BaCuSeF (P4/nmm), electrons by r2SCAN + SOC → S at carrier concentration 1e+18 cm⁻³ and T = 600 K -498 μV/K, S at carrier concentration 1e+19 cm⁻³ and T = 600 K -303 μV/K, S at carrier concentration 1e+20 cm⁻³ and T = 600 K -129 μV/K